First-principles data

We ran r2SCAN with HSE06 band edges on a Li interstitial (Li_i) in orthorhombic Li3AlF6 (remark: further charges may be stable) and found that its number of unpaired electrons in the +1 charge state is 0.00 and its number of unpaired electrons in the 0 charge state is 1.

We ran r2SCAN+rVV10 with HSE06 band edges on C on As's site in K3AlAs2 [P-1] (site 2i at 0.37 0.28 0.65) (remark: further charges may be stable) and found that its number of unpaired electrons in the +2 charge state is 1 and its number of unpaired electrons in the 0 charge state is 1.